Computed values

r2SCAN meta-GGA gives Ba2YF7 (P2_1/c) a √⟨u_a²⟩ of F at 298 K of 0.135 Å, a root-mean-square displacement of fluorine atoms along b at 298 K of 0.120 Å and a 298 K rms displacement ⟨u_c²⟩^(1/2) of fluorine atoms of 0.118 Å.
r²SCAN+U gives LaFe2SnO6 (P1) a √⟨u_a²⟩ of La at 298 K of 0.080 Å, a root-mean-square displacement of lanthanum atoms along b at 298 K of 0.083 Å, a 298 K rms displacement ⟨u_c²⟩^(1/2) of lanthanum atoms of 0.086 Å, a √⟨u_a²⟩ of Fe at 298 K of 0.071 Å, a root-mean-square displacement of iron atoms along b at 298 K of 0.073 Å and a 298 K rms displacement ⟨u_c²⟩^(1/2) of iron atoms of 0.077 Å.
r2SCAN meta-GGA predicts that BaGd2PdO5 (P4/mbm) has a 298 K rms displacement ⟨u_c²⟩^(1/2) of oxygen atoms of 0.087 Å and a 298 K rms displacement ⟨u_⊥c²⟩^(1/2) of oxygen atoms of 0.094 Å.
r²SCAN+rVV10 gives Ba2CaGa2As4 (C2/m) a √⟨u_a²⟩ of Ba at 298 K of 0.108 Å, a root-mean-square displacement of barium atoms along b at 298 K of 0.107 Å, a 298 K rms displacement ⟨u_c²⟩^(1/2) of barium atoms of 0.113 Å, a √⟨u_a²⟩ of Ca at 298 K of 0.109 Å, a root-mean-square displacement of calcium atoms along b at 298 K of 0.096 Å and a 298 K rms displacement ⟨u_c²⟩^(1/2) of calcium atoms of 0.099 Å.
r2SCAN meta-GGA predicts that Cu2MgSnSe4 (I-42m) has a 298 K rms displacement ⟨u_c²⟩^(1/2) of selenium atoms of 0.109 Å and a 298 K rms displacement ⟨u_⊥c²⟩^(1/2) of selenium atoms of 0.110 Å.
r2SCAN meta-GGA gives K3NaCr2O8 (C2/c) a √⟨u_a²⟩ of K at 298 K of 0.165 Å, a root-mean-square displacement of potassium atoms along b at 298 K of 0.145 Å, a 298 K rms displacement ⟨u_c²⟩^(1/2) of potassium atoms of 0.130 Å, a √⟨u_a²⟩ of Na at 298 K of 0.113 Å, a root-mean-square displacement of sodium atoms along b at 298 K of 0.118 Å and a 298 K rms displacement ⟨u_c²⟩^(1/2) of sodium atoms of 0.127 Å.
r2SCAN meta-GGA predicts that δ′-Ti2N (I41/amd) has a 298 K rms displacement ⟨u_c²⟩^(1/2) of titanium atoms of 0.057 Å, a 298 K rms displacement ⟨u_⊥c²⟩^(1/2) of titanium atoms of 0.069 Å, a 298 K rms displacement ⟨u_c²⟩^(1/2) of nitrogen atoms of 0.061 Å and a 298 K rms displacement ⟨u_⊥c²⟩^(1/2) of nitrogen atoms of 0.061 Å.
r²SCAN+rVV10 predicts that K2Se3 (Cmc2_1) has a √⟨u_a²⟩ of K at 298 K of 0.164 Å, a root-mean-square displacement of potassium atoms along b at 298 K of 0.146 Å, a 298 K rms displacement ⟨u_c²⟩^(1/2) of potassium atoms of 0.157 Å, a √⟨u_a²⟩ of Se at 298 K of 0.130 Å, a root-mean-square displacement of selenium atoms along b at 298 K of 0.145 Å and a 298 K rms displacement ⟨u_c²⟩^(1/2) of selenium atoms of 0.144 Å.
r2SCAN meta-GGA predicts that ErAsSe (Pnma) has a √⟨u_a²⟩ of Er at 298 K of 0.083 Å, a root-mean-square displacement of erbium atoms along b at 298 K of 0.072 Å, a 298 K rms displacement ⟨u_c²⟩^(1/2) of erbium atoms of 0.072 Å, a √⟨u_a²⟩ of As at 298 K of 0.084 Å, a root-mean-square displacement of arsenic atoms along b at 298 K of 0.082 Å and a 298 K rms displacement ⟨u_c²⟩^(1/2) of arsenic atoms of 0.079 Å.
r²SCAN+U predicts that stillwellite (CeSiBO5) (P3_1) has a 298 K rms displacement ⟨u_c²⟩^(1/2) of cerium atoms of 0.069 Å, a 298 K rms displacement ⟨u_⊥c²⟩^(1/2) of cerium atoms of 0.067 Å, a 298 K rms displacement ⟨u_c²⟩^(1/2) of silicon atoms of 0.058 Å, a 298 K rms displacement ⟨u_⊥c²⟩^(1/2) of silicon atoms of 0.062 Å, a 298 K rms displacement ⟨u_c²⟩^(1/2) of boron atoms of 0.065 Å and a 298 K rms displacement ⟨u_⊥c²⟩^(1/2) of boron atoms of 0.068 Å.
r2SCAN meta-GGA predicts that Ba2Ca(BO3)2 (C2/m) has a √⟨u_a²⟩ of Ba at 298 K of 0.077 Å, a root-mean-square displacement of barium atoms along b at 298 K of 0.085 Å, a 298 K rms displacement ⟨u_c²⟩^(1/2) of barium atoms of 0.106 Å, a √⟨u_a²⟩ of Ca at 298 K of 0.077 Å, a root-mean-square displacement of calcium atoms along b at 298 K of 0.075 Å and a 298 K rms displacement ⟨u_c²⟩^(1/2) of calcium atoms of 0.085 Å.
r2SCAN meta-GGA gives SrYAgSe2S (Cmcm) a √⟨u_a²⟩ of Ag at 298 K of 0.123 Å, a root-mean-square displacement of silver atoms along b at 298 K of 0.121 Å, a 298 K rms displacement ⟨u_c²⟩^(1/2) of silver atoms of 0.110 Å, a √⟨u_a²⟩ of Sr at 298 K of 0.099 Å, a root-mean-square displacement of strontium atoms along b at 298 K of 0.106 Å and a 298 K rms displacement ⟨u_c²⟩^(1/2) of strontium atoms of 0.147 Å.
r2SCAN meta-GGA gives Sr3ZnON2 (P4/mmm) a 298 K rms displacement ⟨u_c²⟩^(1/2) of nitrogen atoms of 0.087 Å and a 298 K rms displacement ⟨u_⊥c²⟩^(1/2) of nitrogen atoms of 0.094 Å.
r2SCAN meta-GGA predicts that Cu3NbSe2S2 (Cmm2) has a √⟨u_a²⟩ of Cu at 298 K of 0.117 Å, a root-mean-square displacement of copper atoms along b at 298 K of 0.122 Å, a 298 K rms displacement ⟨u_c²⟩^(1/2) of copper atoms of 0.120 Å, a √⟨u_a²⟩ of Nb at 298 K of 0.077 Å, a root-mean-square displacement of niobium atoms along b at 298 K of 0.079 Å and a 298 K rms displacement ⟨u_c²⟩^(1/2) of niobium atoms of 0.079 Å.
r²SCAN+rVV10 gives LiBaAs (P-6m2) a 298 K rms displacement ⟨u_c²⟩^(1/2) of lithium atoms of 0.132 Å, a 298 K rms displacement ⟨u_⊥c²⟩^(1/2) of lithium atoms of 0.122 Å, a 298 K rms displacement ⟨u_c²⟩^(1/2) of barium atoms of 0.110 Å, a 298 K rms displacement ⟨u_⊥c²⟩^(1/2) of barium atoms of 0.103 Å, a 298 K rms displacement ⟨u_c²⟩^(1/2) of arsenic atoms of 0.117 Å and a 298 K rms displacement ⟨u_⊥c²⟩^(1/2) of arsenic atoms of 0.097 Å.
r²SCAN+rVV10 gives Cs2MnSnTe4 (Fddd) a √⟨u_a²⟩ of Cs at 298 K of 0.195 Å, a root-mean-square displacement of cesium atoms along b at 298 K of 0.211 Å, a 298 K rms displacement ⟨u_c²⟩^(1/2) of cesium atoms of 0.174 Å, a √⟨u_a²⟩ of Mn at 298 K of 0.136 Å, a root-mean-square displacement of manganese atoms along b at 298 K of 0.183 Å and a 298 K rms displacement ⟨u_c²⟩^(1/2) of manganese atoms of 0.185 Å.
r2SCAN meta-GGA gives IrPSe (Pca2_1) a √⟨u_a²⟩ of Ir at 298 K of 0.047 Å, a root-mean-square displacement of iridium atoms along b at 298 K of 0.048 Å, a 298 K rms displacement ⟨u_c²⟩^(1/2) of iridium atoms of 0.047 Å, a √⟨u_a²⟩ of P at 298 K of 0.055 Å, a root-mean-square displacement of phosphorus atoms along b at 298 K of 0.055 Å and a 298 K rms displacement ⟨u_c²⟩^(1/2) of phosphorus atoms of 0.055 Å.
r2SCAN meta-GGA gives Ca3SnH2 (Cmcm) a √⟨u_a²⟩ of H at 298 K of 0.151 Å, a root-mean-square displacement of hydrogen atoms along b at 298 K of 0.158 Å and a 298 K rms displacement ⟨u_c²⟩^(1/2) of hydrogen atoms of 0.148 Å.
r2SCAN meta-GGA predicts that Ba3MgIr2O9 (P63/mmc) has a 298 K rms displacement ⟨u_c²⟩^(1/2) of barium atoms of 0.086 Å, a 298 K rms displacement ⟨u_⊥c²⟩^(1/2) of barium atoms of 0.080 Å, a 298 K rms displacement ⟨u_c²⟩^(1/2) of magnesium atoms of 0.075 Å, a 298 K rms displacement ⟨u_⊥c²⟩^(1/2) of magnesium atoms of 0.075 Å, a 298 K rms displacement ⟨u_c²⟩^(1/2) of iridium atoms of 0.058 Å and a 298 K rms displacement ⟨u_⊥c²⟩^(1/2) of iridium atoms of 0.058 Å.
r2SCAN meta-GGA gives MgZnF4 (Pnc2) a √⟨u_a²⟩ of Mg at 298 K of 0.078 Å, a root-mean-square displacement of magnesium atoms along b at 298 K of 0.082 Å, a 298 K rms displacement ⟨u_c²⟩^(1/2) of magnesium atoms of 0.081 Å, a √⟨u_a²⟩ of Zn at 298 K of 0.078 Å, a root-mean-square displacement of zinc atoms along b at 298 K of 0.084 Å and a 298 K rms displacement ⟨u_c²⟩^(1/2) of zinc atoms of 0.082 Å.
r²SCAN+rVV10 gives BaSrGaGeN (P21/m) a √⟨u_a²⟩ of N at 298 K of 0.094 Å, a root-mean-square displacement of nitrogen atoms along b at 298 K of 0.108 Å and a 298 K rms displacement ⟨u_c²⟩^(1/2) of nitrogen atoms of 0.117 Å.
r²SCAN+U gives Mn2Si(P2O7)2 (C2/c) a √⟨u_a²⟩ of P at 298 K of 0.075 Å, a root-mean-square displacement of phosphorus atoms along b at 298 K of 0.082 Å, a 298 K rms displacement ⟨u_c²⟩^(1/2) of phosphorus atoms of 0.075 Å, a √⟨u_a²⟩ of O at 298 K of 0.101 Å, a root-mean-square displacement of oxygen atoms along b at 298 K of 0.109 Å and a 298 K rms displacement ⟨u_c²⟩^(1/2) of oxygen atoms of 0.105 Å.
r²SCAN+U gives Ca2ZrMoO6 (P2_1/c) a √⟨u_a²⟩ of Mo at 298 K of 0.054 Å, a root-mean-square displacement of molybdenum atoms along b at 298 K of 0.052 Å, a 298 K rms displacement ⟨u_c²⟩^(1/2) of molybdenum atoms of 0.054 Å, a √⟨u_a²⟩ of O at 298 K of 0.081 Å, a root-mean-square displacement of oxygen atoms along b at 298 K of 0.081 Å and a 298 K rms displacement ⟨u_c²⟩^(1/2) of oxygen atoms of 0.083 Å.
r2SCAN meta-GGA predicts that Ac3O4I (P4/mmm) has a 298 K rms displacement ⟨u_c²⟩^(1/2) of actinium atoms of 0.086 Å, a 298 K rms displacement ⟨u_⊥c²⟩^(1/2) of actinium atoms of 0.075 Å, a 298 K rms displacement ⟨u_c²⟩^(1/2) of oxygen atoms of 0.110 Å, a 298 K rms displacement ⟨u_⊥c²⟩^(1/2) of oxygen atoms of 0.086 Å, a 298 K rms displacement ⟨u_c²⟩^(1/2) of iodine atoms of 0.136 Å and a 298 K rms displacement ⟨u_⊥c²⟩^(1/2) of iodine atoms of 0.149 Å.
r2SCAN meta-GGA predicts that NaErGeO4 (Pnma) has a √⟨u_a²⟩ of Ge at 298 K of 0.066 Å, a root-mean-square displacement of germanium atoms along b at 298 K of 0.074 Å, a 298 K rms displacement ⟨u_c²⟩^(1/2) of germanium atoms of 0.066 Å, a √⟨u_a²⟩ of O at 298 K of 0.086 Å, a root-mean-square displacement of oxygen atoms along b at 298 K of 0.091 Å and a 298 K rms displacement ⟨u_c²⟩^(1/2) of oxygen atoms of 0.084 Å.
r2SCAN meta-GGA gives NaLa(CO3)2 (Pmc2_1) a √⟨u_a²⟩ of C at 298 K of 0.085 Å, a root-mean-square displacement of carbon atoms along b at 298 K of 0.086 Å, a 298 K rms displacement ⟨u_c²⟩^(1/2) of carbon atoms of 0.088 Å, a √⟨u_a²⟩ of O at 298 K of 0.100 Å, a root-mean-square displacement of oxygen atoms along b at 298 K of 0.102 Å and a 298 K rms displacement ⟨u_c²⟩^(1/2) of oxygen atoms of 0.124 Å.
r2SCAN meta-GGA gives BaCaMg2Ge2 (P-3m1) a 298 K rms displacement ⟨u_c²⟩^(1/2) of germanium atoms of 0.131 Å and a 298 K rms displacement ⟨u_⊥c²⟩^(1/2) of germanium atoms of 0.091 Å.
r²SCAN+rVV10 predicts that BiMgO2F (P4mm) has a 298 K rms displacement ⟨u_c²⟩^(1/2) of fluorine atoms of 0.097 Å and a 298 K rms displacement ⟨u_⊥c²⟩^(1/2) of fluorine atoms of 0.151 Å.
r2SCAN meta-GGA gives Cs2Cd(SeO3)2 (R-3m) a 298 K rms displacement ⟨u_c²⟩^(1/2) of oxygen atoms of 0.142 Å and a 298 K rms displacement ⟨u_⊥c²⟩^(1/2) of oxygen atoms of 0.121 Å.
r2SCAN meta-GGA gives LaYS3 (P2_1/m) a √⟨u_a²⟩ of La at 298 K of 0.095 Å, a root-mean-square displacement of lanthanum atoms along b at 298 K of 0.075 Å, a 298 K rms displacement ⟨u_c²⟩^(1/2) of lanthanum atoms of 0.086 Å, a √⟨u_a²⟩ of Y at 298 K of 0.087 Å, a root-mean-square displacement of yttrium atoms along b at 298 K of 0.080 Å and a 298 K rms displacement ⟨u_c²⟩^(1/2) of yttrium atoms of 0.089 Å.
r2SCAN meta-GGA gives Ca2ZrSnO6 (R3) a 298 K rms displacement ⟨u_c²⟩^(1/2) of oxygen atoms of 0.088 Å and a 298 K rms displacement ⟨u_⊥c²⟩^(1/2) of oxygen atoms of 0.079 Å.
r2SCAN meta-GGA predicts that CaSO3 (P2_1/c) has a √⟨u_a²⟩ of Ca at 298 K of 0.101 Å, a root-mean-square displacement of calcium atoms along b at 298 K of 0.082 Å, a 298 K rms displacement ⟨u_c²⟩^(1/2) of calcium atoms of 0.093 Å, a √⟨u_a²⟩ of S at 298 K of 0.082 Å, a root-mean-square displacement of sulfur atoms along b at 298 K of 0.075 Å and a 298 K rms displacement ⟨u_c²⟩^(1/2) of sulfur atoms of 0.081 Å.